Within r2SCAN+rVV10, Sn4Se4Br (I4/m, No. 87) is found to have a current spin polarization (I_maj − I_min)/(I_maj + I_min) of 0.00 %, an RMS Fermi velocity v_F,rms of 5.96 10⁵ m/s, a smallest unscreened plasma frequency for any polarisation direction of 1.67 eV, an electron mean free path–resistivity product λρ_0 of 33.5 10⁻¹⁶ Ω m², a resistivity × electron MFP, best axis of 14.5 10⁻¹⁶ Ω m² and a ρλ figure of merit along the least favorable axis of 97.9 10⁻¹⁶ Ω m².
Sn5SbTe4 (I4/mmm, No. 139) was studied in r2SCAN+rVV10, where its current spin polarization (I_maj − I_min)/(I_maj + I_min) equals 0.00 %, its RMS Fermi velocity v_F,rms equals 6.49 10⁵ m/s, its smallest unscreened plasma frequency for any polarisation direction equals 2.46 eV, its electron mean free path–resistivity product λρ_0 equals 36.7 10⁻¹⁶ Ω m², its resistivity × electron MFP, best axis equals 30.9 10⁻¹⁶ Ω m² and its ρλ figure of merit along the least favorable axis equals 58.3 10⁻¹⁶ Ω m².
Within r2SCAN meta-GGA, Y3Ag (Pnma, No. 62) is found to have a current spin polarization (I_maj − I_min)/(I_maj + I_min) of 0.00 %, a smallest unscreened plasma frequency for any polarisation direction of 1.20 eV, a maximum plasma frequency over all directions of 1.26 eV, an electron mean free path–resistivity product λρ_0 of 61.1 10⁻¹⁶ Ω m², a resistivity × electron MFP, best axis of 56.7 10⁻¹⁶ Ω m² and a ρλ figure of merit along the least favorable axis of 64.6 10⁻¹⁶ Ω m².
Mg2Pd2Ga (Immm, No. 71) was studied in r2SCAN meta-GGA, where its current spin polarization (I_maj − I_min)/(I_maj + I_min) equals 0.00 %, its smallest unscreened plasma frequency for any polarisation direction equals 4.82 eV, its maximum plasma frequency over all directions equals 8.50 eV, its electron mean free path–resistivity product λρ_0 equals 11.0 10⁻¹⁶ Ω m², its resistivity × electron MFP, best axis equals 7.2 10⁻¹⁶ Ω m² and its ρλ figure of merit along the least favorable axis equals 19.4 10⁻¹⁶ Ω m².
Within r2SCAN+rVV10, Li2SrBi2 (P4/nmm, No. 129) is found to have a current spin polarization (I_maj − I_min)/(I_maj + I_min) of 0.00 %, an RMS Fermi velocity v_F,rms of 9.68 10⁵ m/s, a smallest unscreened plasma frequency for any polarisation direction of 0.80 eV, an electron mean free path–resistivity product λρ_0 of 24.8 10⁻¹⁶ Ω m², a resistivity × electron MFP, best axis of 16.9 10⁻¹⁶ Ω m² and a ρλ figure of merit along the least favorable axis of 418.3 10⁻¹⁶ Ω m².
Sc5BS4 (I4/m) was studied in r2SCAN meta-GGA, where its current spin polarization (I_maj − I_min)/(I_maj + I_min) equals 0.00 %, its smallest unscreened plasma frequency for any polarisation direction equals 3.90 eV, its maximum plasma frequency over all directions equals 4.49 eV, its electron mean free path–resistivity product λρ_0 equals 18.0 10⁻¹⁶ Ω m², its resistivity × electron MFP, best axis equals 15.4 10⁻¹⁶ Ω m² and its ρλ figure of merit along the least favorable axis equals 19.6 10⁻¹⁶ Ω m².
Within r2SCAN+rVV10, Sc3Ni2 (R-3, No. 148) is found to have a current spin polarization (I_maj − I_min)/(I_maj + I_min) of 0.00 %, an RMS Fermi velocity v_F,rms of 1.28 10⁵ m/s, a smallest unscreened plasma frequency for any polarisation direction of 1.62 eV, an electron mean free path–resistivity product λρ_0 of 22.5 10⁻¹⁶ Ω m², a resistivity × electron MFP, best axis of 17.7 10⁻¹⁶ Ω m² and a ρλ figure of merit along the least favorable axis of 26.2 10⁻¹⁶ Ω m².
Li6Sr2Mg (P-3m1, No. 164) was studied in r2SCAN meta-GGA, where its current spin polarization (I_maj − I_min)/(I_maj + I_min) equals 0.00 %, its smallest unscreened plasma frequency for any polarisation direction equals 3.52 eV, its maximum plasma frequency over all directions equals 3.78 eV, its electron mean free path–resistivity product λρ_0 equals 21.4 10⁻¹⁶ Ω m², its resistivity × electron MFP, best axis equals 20.2 10⁻¹⁶ Ω m² and its ρλ figure of merit along the least favorable axis equals 22.0 10⁻¹⁶ Ω m².
Within r2SCAN meta-GGA, Y3Te2 (R-3m, No. 166) is found to have a current spin polarization (I_maj − I_min)/(I_maj + I_min) of 0.00 %, a smallest unscreened plasma frequency for any polarisation direction of 1.77 eV, a maximum plasma frequency over all directions of 1.98 eV, an electron mean free path–resistivity product λρ_0 of 40.0 10⁻¹⁶ Ω m², a resistivity × electron MFP, best axis of 36.1 10⁻¹⁶ Ω m² and a ρλ figure of merit along the least favorable axis of 50.9 10⁻¹⁶ Ω m².
Within r2SCAN meta-GGA, Lu2CoGa8 (P4/mmm, No. 123) is found to have a current spin polarization (I_maj − I_min)/(I_maj + I_min) of 0.00 %, a smallest unscreened plasma frequency for any polarisation direction of 3.54 eV, a maximum plasma frequency over all directions of 5.84 eV, an electron mean free path–resistivity product λρ_0 of 14.4 10⁻¹⁶ Ω m², a resistivity × electron MFP, best axis of 11.7 10⁻¹⁶ Ω m² and a ρλ figure of merit along the least favorable axis of 27.3 10⁻¹⁶ Ω m².
Ba2Ag2Sn (C2/c, No. 15) was studied in r2SCAN+rVV10, where its current spin polarization (I_maj − I_min)/(I_maj + I_min) equals 0.00 %, its RMS Fermi velocity v_F,rms equals 3.15 10⁵ m/s, its smallest unscreened plasma frequency for any polarisation direction equals 0.70 eV, its electron mean free path–resistivity product λρ_0 equals 217.7 10⁻¹⁶ Ω m², its resistivity × electron MFP, best axis equals 144.0 10⁻¹⁶ Ω m² and its ρλ figure of merit along the least favorable axis equals 317.4 10⁻¹⁶ Ω m².
Ni6ZnSb (Fm-3m, No. 225) was studied in r2SCAN meta-GGA, where its current spin polarization (I_maj − I_min)/(I_maj + I_min) equals 11 %, its smallest unscreened plasma frequency for any polarisation direction equals 3.41 eV, its maximum plasma frequency over all directions equals 3.41 eV, its electron mean free path–resistivity product λρ_0 equals 16.4 10⁻¹⁶ Ω m², its resistivity × electron MFP, best axis equals 16.4 10⁻¹⁶ Ω m² and its ρλ figure of merit along the least favorable axis equals 16.4 10⁻¹⁶ Ω m².
SiTe2 (P-3m1, No. 164) was studied in r2SCAN meta-GGA, where its current spin polarization (I_maj − I_min)/(I_maj + I_min) equals 0.00 %, its smallest unscreened plasma frequency for any polarisation direction equals 2.42 eV, its maximum plasma frequency over all directions equals 4.27 eV, its electron mean free path–resistivity product λρ_0 equals 21.2 10⁻¹⁶ Ω m², its resistivity × electron MFP, best axis equals 16.5 10⁻¹⁶ Ω m² and its ρλ figure of merit along the least favorable axis equals 48.9 10⁻¹⁶ Ω m².
MgAl (P4/mmm, No. 123) was studied in r2SCAN+rVV10, where its current spin polarization (I_maj − I_min)/(I_maj + I_min) equals 0.00 %, its RMS Fermi velocity v_F,rms equals 13.20 10⁵ m/s, its smallest unscreened plasma frequency for any polarisation direction equals 8.89 eV, its electron mean free path–resistivity product λρ_0 equals 7.4 10⁻¹⁶ Ω m², its resistivity × electron MFP, best axis equals 7.1 10⁻¹⁶ Ω m² and its ρλ figure of merit along the least favorable axis equals 8.2 10⁻¹⁶ Ω m².
Ag2CdZn (P4/mmm, No. 123) was studied in r2SCAN meta-GGA, where its current spin polarization (I_maj − I_min)/(I_maj + I_min) equals 0.00 %, its smallest unscreened plasma frequency for any polarisation direction equals 7.86 eV, its maximum plasma frequency over all directions equals 8.81 eV, its electron mean free path–resistivity product λρ_0 equals 10.1 10⁻¹⁶ Ω m², its resistivity × electron MFP, best axis equals 9.4 10⁻¹⁶ Ω m² and its ρλ figure of merit along the least favorable axis equals 11.8 10⁻¹⁶ Ω m².
Sr3Nb5O15 (P4/mbm, No. 127) was studied in r2SCAN meta-GGA, where its current spin polarization (I_maj − I_min)/(I_maj + I_min) equals 0.00 %, its smallest unscreened plasma frequency for any polarisation direction equals 1.28 eV, its maximum plasma frequency over all directions equals 3.39 eV, its electron mean free path–resistivity product λρ_0 equals 48.1 10⁻¹⁶ Ω m², its resistivity × electron MFP, best axis equals 21.7 10⁻¹⁶ Ω m² and its ρλ figure of merit along the least favorable axis equals 121.6 10⁻¹⁶ Ω m².
Within r2SCAN meta-GGA, FeB-type TiSi is found to have a current spin polarization (I_maj − I_min)/(I_maj + I_min) of 0.00 %, a smallest unscreened plasma frequency for any polarisation direction of 2.43 eV, a maximum plasma frequency over all directions of 2.51 eV, an electron mean free path–resistivity product λρ_0 of 31.5 10⁻¹⁶ Ω m², a resistivity × electron MFP, best axis of 29.9 10⁻¹⁶ Ω m² and a ρλ figure of merit along the least favorable axis of 32.4 10⁻¹⁶ Ω m².
Within r2SCAN meta-GGA, K3BaNb4O12 (Im-3m, No. 229) is found to have a current spin polarization (I_maj − I_min)/(I_maj + I_min) of 0.00 %, a smallest unscreened plasma frequency for any polarisation direction of 2.87 eV, a maximum plasma frequency over all directions of 2.87 eV, an electron mean free path–resistivity product λρ_0 of 31.2 10⁻¹⁶ Ω m², a resistivity × electron MFP, best axis of 31.2 10⁻¹⁶ Ω m² and a ρλ figure of merit along the least favorable axis of 31.2 10⁻¹⁶ Ω m².
Nb2SbS2 (P2_1/m, No. 11) was studied in r2SCAN meta-GGA, where its current spin polarization (I_maj − I_min)/(I_maj + I_min) equals 0.00 %, its smallest unscreened plasma frequency for any polarisation direction equals 0.93 eV, its maximum plasma frequency over all directions equals 3.55 eV, its electron mean free path–resistivity product λρ_0 equals 35.1 10⁻¹⁶ Ω m², its resistivity × electron MFP, best axis equals 15.6 10⁻¹⁶ Ω m² and its ρλ figure of merit along the least favorable axis equals 223.9 10⁻¹⁶ Ω m².
Y2Ni2Ga (Immm, No. 71) was studied in r2SCAN meta-GGA, where its current spin polarization (I_maj − I_min)/(I_maj + I_min) equals 0.00 %, its smallest unscreened plasma frequency for any polarisation direction equals 2.63 eV, its maximum plasma frequency over all directions equals 4.91 eV, its electron mean free path–resistivity product λρ_0 equals 14.8 10⁻¹⁶ Ω m², its resistivity × electron MFP, best axis equals 10.7 10⁻¹⁶ Ω m² and its ρλ figure of merit along the least favorable axis equals 27.3 10⁻¹⁶ Ω m².
ReSi (P2_13, No. 198) was studied in r2SCAN meta-GGA, where its current spin polarization (I_maj − I_min)/(I_maj + I_min) equals 0.00 %, its smallest unscreened plasma frequency for any polarisation direction equals 3.66 eV, its maximum plasma frequency over all directions equals 3.66 eV, its electron mean free path–resistivity product λρ_0 equals 13.2 10⁻¹⁶ Ω m², its resistivity × electron MFP, best axis equals 13.2 10⁻¹⁶ Ω m² and its ρλ figure of merit along the least favorable axis equals 13.2 10⁻¹⁶ Ω m².
Sc3Se2S2 (C2/m, No. 12) was studied in r2SCAN+rVV10, where its current spin polarization (I_maj − I_min)/(I_maj + I_min) equals 0.00 %, its RMS Fermi velocity v_F,rms equals 5.40 10⁵ m/s, its smallest unscreened plasma frequency for any polarisation direction equals 2.60 eV, its electron mean free path–resistivity product λρ_0 equals 26.7 10⁻¹⁶ Ω m², its resistivity × electron MFP, best axis equals 18.3 10⁻¹⁶ Ω m² and its ρλ figure of merit along the least favorable axis equals 39.0 10⁻¹⁶ Ω m².
Cs2HgAsBr6 (Fm-3m) was studied in r2SCAN+rVV10, where its current spin polarization (I_maj − I_min)/(I_maj + I_min) equals 0.00 %, its RMS Fermi velocity v_F,rms equals 7.27 10⁵ m/s, its smallest unscreened plasma frequency for any polarisation direction equals 2.76 eV, its electron mean free path–resistivity product λρ_0 equals 48.2 10⁻¹⁶ Ω m², its resistivity × electron MFP, best axis equals 48.2 10⁻¹⁶ Ω m² and its ρλ figure of merit along the least favorable axis equals 48.2 10⁻¹⁶ Ω m².
MgSb2 (Immm, No. 71) was studied in r2SCAN+rVV10, where its current spin polarization (I_maj − I_min)/(I_maj + I_min) equals 0.00 %, its RMS Fermi velocity v_F,rms equals 8.67 10⁵ m/s, its smallest unscreened plasma frequency for any polarisation direction equals 4.84 eV, its electron mean free path–resistivity product λρ_0 equals 16.3 10⁻¹⁶ Ω m², its resistivity × electron MFP, best axis equals 12.6 10⁻¹⁶ Ω m² and its ρλ figure of merit along the least favorable axis equals 19.5 10⁻¹⁶ Ω m².